Computed values

Crystal; Method; Remark; SD of the filled KS defect eigenvalue over sites, q = -1, OH plus trapped electron pair [eV]
interstitial H in non-crystalline In-Ti oxide of metal ratio In:Ti = 5:1; hybrid DFT (HSE06); "a learned potential made the glass; not checked against measurements; leaves out levels buried in the valence band; some of its traps are shallow in r2SCAN, and may ionise in a larger cell"; 0.37
interstitial H in non-crystalline In-Al oxide of metal ratio In:Al = 2:1; HISS; "a learned potential made the glass; not checked against measurements; leaves out levels buried in the valence band; some of its traps are shallow in r2SCAN, and may ionise in a larger cell"; 0.57
H interstitial in 1:1:1 (In:Ga:Mg) amorphous In-Ga-Mg oxide; DD-PBE0; "a learned potential made the glass; not checked against measurements; leaves out levels buried in the valence band; some of its traps are shallow in r2SCAN, and may ionise in a larger cell"; 0.50
interstitial H in non-crystalline Sn-Zn oxide of metal ratio Sn:Zn = 1:1; hybrid DFT (HSE06); "a learned potential made the glass; not checked against measurements; leaves out levels buried in the valence band; some of its traps are shallow in r2SCAN, and may ionise in a larger cell"; 0.44